r2SCAN meta-GGA predicts that diffusion of interstitial C in rhodium monosilicide (Pnma) (top of the minimum-energy path for diffusion along [100], 3 Rh and 2 Si in the coordination shell of C) (remark: rough, from a coarse k-mesh) has a defect relaxation volume of 9.5 Å^3.
r2SCAN meta-GGA predicts that Ag_i in α-quartz germanium(IV) oxide (P3121) (at the energy minimum of the migration path) (remark: not checked against measurements) has a charge-state +1 relaxation volume, Fermi level pinned to the valence band edge of 18.5 Å^3 and a defect relaxation volume in charge state +1 at E_F = E_CBM of 25.2 Å^3.
r2SCAN meta-GGA gives the (Ge_Ga + Be_Ga) complex in beta-gallium sesquioxide (energetically preferred configuration in each charge state) (remark: not checked against measurements) a charge-state +1 relaxation volume, Fermi level pinned to the valence band edge of -8.2 Å^3 and a defect relaxation volume in charge state +1 at E_F = E_CBM of -1.0 Å^3.
GGA-PBEsol predicts that Nb_Fe in bcc elemental iron (Im-3m) (remark: the same calculation in RPBE missed its lab check) has a defect relaxation volume of 7.3 Å^3, a slope of the defect formation energy versus biaxial strain in the (110) plane (tensile positive) of -127 meV/% and a ∂E_form/∂ε for [100] uniaxial loading with free lateral relaxation, tensile strain positive of -31 meV/%.
r2SCAN meta-GGA predicts that Nb_Ga in wurtzite gallium mononitride (P63mc) (energetically preferred configuration in each charge state) (remark: not checked against measurements) has a charge-state +2 relaxation volume, Fermi level pinned to the valence band edge of 7.1 Å^3, a defect relaxation volume in charge state +2 at E_F = E_CBM of 18.5 Å^3, a dΔE_f/dε for (001) in-plane biaxial strain (positive in tension), q = +2, ε_F = 0 at the VBM of -221 meV/% and a strain derivative of the defect formation energy under uniaxial tension along [100], charge state +2, Fermi level at the VBM of -75 meV/%.
r2SCAN meta-GGA predicts that diffusion of interstitial Cl in titanium diboride (P6/mmm) (Cl adjacent to 4 B and 2 Ti at the highest saddle for diffusion parallel to the (001) plane) (remark: rough, from a coarse k-mesh) has a defect relaxation volume of 21.2 Å^3.
r2SCAN meta-GGA predicts that diffusion of interstitial C in ruthenia (P42/mnm) (highest saddle point along the three-dimensional migration path, C with 2 O in its first coordination shell) (remark: run without spin, though r2SCAN would give the crystal moments; rough, from a coarse k-mesh) has a defect relaxation volume of 12.0 Å^3.
GGA-PBEsol gives interstitial Ta in cubic BAs (F-43m) (in the lowest form on its migration path) (remark: not checked against measurements) a charge-state +1 relaxation volume, Fermi level pinned to the valence band edge of 23.2 Å^3 and a defect relaxation volume in charge state +1 at E_F = E_CBM of 22.1 Å^3.